Simulation summary

- alpha-cristobalite SiO₂ (101) surface carrying 4.9 × 10¹⁴ single silanols/cm², band of the O-H stretch of OH bonded to Hf (the highest in wavenumber of 3 such; one mode per cell) at the reacting site before the step Hf-O-H* + Ti(OMe)4 → Hf-O-Ti(OMe)3* + MeOH (earlier: HfCl4 binds at O-H and loses Cl as HCl, then H2O replaces the grafted group's Cl with OH, releasing HCl (three times)), A_cell = 1.6 nm²: GGA-PBEsol (remark: not checked against measurements; rough, from few k-points) total in-plane IR intensity per cell (both components added) 76 km/mol